IrRh2Co4Ni [I4/mmm] was studied in BEEF-vdW (remark: doubtful: it includes the strain energy of another functional's geometry), where its formation energy referenced to the I4/mmm phases of IrRh$_{2}$Ni$_{5}$ and IrRh$_{2}$Co$_{5}$ equals -2.837 meV/atom.